Calculated properties

gaseous CrCp(CO)2(NO), name: dicarbonyl(cyclopentadienyl)(nitrosyl)chromium by binary-encounter-Bethe (BEB) theory on G0W0 levels//ωB97X-D3(BJ) (remark: not checked against measurements) => electron-impact TICS at 50 eV 22.6 Å², electron-impact TICS at 70 eV 24.6 Å², electron-impact TICS at 100 eV 24.7 Å², electron-impact TICS at 200 eV 20.6 Å², electron-impact TICS at 500 eV 12.6 Å², electron-impact TICS at 1000 eV 7.79 Å²
gaseous Nb(NtBu)Br, name: bromo(tert-butylimido)niobium by binary-encounter-Bethe (BEB) theory on G0W0 levels//ωB97X-D3(BJ) (remark: not checked against measurements) => electron-impact TICS at 50 eV 24.0 Å², electron-impact TICS at 70 eV 24.7 Å², electron-impact TICS at 100 eV 23.6 Å², electron-impact TICS at 200 eV 18.2 Å², electron-impact TICS at 500 eV 10.5 Å², electron-impact TICS at 1000 eV 6.31 Å²
gaseous Fe(CO)3(SMe2), name: tricarbonyl(dimethyl sulfide)iron by binary-encounter-Bethe (BEB) theory on G0W0 levels//ωB97X-D3(BJ) (remark: not checked against measurements; a ground state's spin is unsure) => electron-impact TICS at 50 eV 21.4 Å², electron-impact TICS at 70 eV 23.4 Å², electron-impact TICS at 100 eV 23.5 Å², electron-impact TICS at 200 eV 19.8 Å², electron-impact TICS at 500 eV 12.3 Å², electron-impact TICS at 1000 eV 7.64 Å²
gaseous Zr(NH2)2(NMe2), name: diamido(dimethylamido)zirconium by binary-encounter-Bethe (BEB) theory on G0W0 levels//ωB97X-D3(BJ) (remark: not checked against measurements) => electron-impact TICS at 50 eV 20.0 Å², electron-impact TICS at 70 eV 20.8 Å², electron-impact TICS at 100 eV 20.0 Å², electron-impact TICS at 200 eV 15.7 Å², electron-impact TICS at 500 eV 9.16 Å², electron-impact TICS at 1000 eV 5.54 Å²